| Compound | Space group | Method | Density [g/cm^3] | Formation energy with respect to competing phases [meV atom⁻¹] | E_coh per atom [eV/atom] | D(E_F) [per eV per atom] |
|---|---|---|---|---|---|---|
| LuB | P6/mmm, #191 | r2SCAN+rVV10 | 9.90 | 110 | 5.93 | 0.71 |